Calculated properties

When trigonal S3 Sc1 Y2 [#164] is calculated with DFT-r2SCAN, the free-carrier plasma frequency is 6.11 eV, the rms electron group velocity at E<sub>F</sub> is 7.73 ×10⁵ m/s, the figure of merit ρ<sub>0λ</sub> is 10.8 ×10⁻¹⁶ Ω m², the smallest principal plasma frequency is 6.01 eV, the plasma frequency along the direction where it is highest is 6.31 eV and the ρλ product along the best axis is 10.5 ×10⁻¹⁶ Ω m².

When PdAg4Sn [C2/m] is calculated with DFT-r2SCAN, the free-carrier plasma frequency is 6.19 eV, the rms electron group velocity at E<sub>F</sub> is 9.18 ×10⁵ m/s, the figure of merit ρ<sub>0λ</sub> is 12.3 ×10⁻¹⁶ Ω m², the smallest principal plasma frequency is 5.97 eV, the plasma frequency along the direction where it is highest is 6.37 eV and the ρλ product along the best axis is 11.9 ×10⁻¹⁶ Ω m².

We ran DFT-r2SCAN on tetragonal Pd4 Pt4 Ta1 [#139] and found that its free-carrier plasma frequency is 5.21 eV, its rms electron group velocity at E<sub>F</sub> is 4.08 ×10⁵ m/s, its figure of merit ρ<sub>0λ</sub> is 8.96 ×10⁻¹⁶ Ω m², its smallest principal plasma frequency is 4.74 eV, its plasma frequency along the direction where it is highest is 5.43 eV and its ρλ product along the best axis is 8.55 ×10⁻¹⁶ Ω m².

We ran DFT-r2SCAN on cubic Cr1 Mn4 Nb1 [#216] and found that its free-carrier plasma frequency is 1.98 eV, its rms electron group velocity at E<sub>F</sub> is 1.92 ×10⁵ m/s and its figure of merit ρ<sub>0λ</sub> is 26.0 ×10⁻¹⁶ Ω m².

We ran DFT-r2SCAN on Y4Si7 [Pmm2] and found that its free-carrier plasma frequency is 3.22 eV, its rms electron group velocity at E<sub>F</sub> is 4.55 ×10⁵ m/s, its figure of merit ρ<sub>0λ</sub> is 23.0 ×10⁻¹⁶ Ω m², its smallest principal plasma frequency is 2.37 eV, its plasma frequency along the direction where it is highest is 3.67 eV and its ρλ product along the best axis is 17.9 ×10⁻¹⁶ Ω m².

When Ba2GaSe4 [P21/m] is calculated with r2SCAN+rVV10, the free-carrier plasma frequency is 2.99 eV, the rms electron group velocity at E<sub>F</sub> is 11.7 ×10⁵ m/s, the figure of merit ρ<sub>0λ</sub> is 64.2 ×10⁻¹⁶ Ω m², the smallest principal plasma frequency is 0.13 eV, the plasma frequency along the direction where it is highest is 5.17 eV and the ρλ product along the best axis is 21.4 ×10⁻¹⁶ Ω m².

When tetragonal Ba1 Ga1 Y1 [#129] is calculated with DFT-r2SCAN, the free-carrier plasma frequency is 0.75 eV, the rms electron group velocity at E<sub>F</sub> is 2.01 ×10⁵ m/s, the figure of merit ρ<sub>0λ</sub> is 198 ×10⁻¹⁶ Ω m², the smallest principal plasma frequency is 0.72 eV, the plasma frequency along the direction where it is highest is 0.81 eV and the ρλ product along the best axis is 196 ×10⁻¹⁶ Ω m².

We ran DFT-r2SCAN on tetragonal Au1 Pt6 Rh1 [#123] and found that its free-carrier plasma frequency is 6.21 eV, its rms electron group velocity at E<sub>F</sub> is 4.78 ×10⁵ m/s, its figure of merit ρ<sub>0λ</sub> is 7.20 ×10⁻¹⁶ Ω m², its smallest principal plasma frequency is 5.60 eV, its plasma frequency along the direction where it is highest is 6.50 eV and its ρλ product along the best axis is 6.58 ×10⁻¹⁶ Ω m².

We ran DFT-r2SCAN on tetragonal Ag2 La5 Zn1 [#140] and found that its free-carrier plasma frequency is 2.29 eV, its rms electron group velocity at E<sub>F</sub> is 2.21 ×10⁵ m/s, its figure of merit ρ<sub>0λ</sub> is 22.8 ×10⁻¹⁶ Ω m², its smallest principal plasma frequency is 2.22 eV, its plasma frequency along the direction where it is highest is 2.42 eV and its ρλ product along the best axis is 21.5 ×10⁻¹⁶ Ω m².

When Sc8OsAg2 [C2/m] is calculated with DFT-r2SCAN, the free-carrier plasma frequency is 0.96 eV, the rms electron group velocity at E<sub>F</sub> is 1.83 ×10⁵ m/s, the figure of merit ρ<sub>0λ</sub> is 106 ×10⁻¹⁶ Ω m², the smallest principal plasma frequency is 0.75 eV, the plasma frequency along the direction where it is highest is 1.10 eV and the ρλ product along the best axis is 81.7 ×10⁻¹⁶ Ω m².

We ran DFT-r2SCAN on rhombohedral Ga4 Pd2 Rh1 Sr1 [#166] and found that its free-carrier plasma frequency is 4.73 eV, its rms electron group velocity at E<sub>F</sub> is 6.19 ×10⁵ m/s, its figure of merit ρ<sub>0λ</sub> is 14.9 ×10⁻¹⁶ Ω m², its smallest principal plasma frequency is 2.58 eV, its plasma frequency along the direction where it is highest is 5.50 eV and its ρλ product along the best axis is 11.4 ×10⁻¹⁶ Ω m².

We ran DFT-r2SCAN on La6Zn23Ge [Fm-3m] and found that its free-carrier plasma frequency is 2.58 eV, its rms electron group velocity at E<sub>F</sub> is 3.51 ×10⁵ m/s and its figure of merit ρ<sub>0λ</sub> is 28.2 ×10⁻¹⁶ Ω m².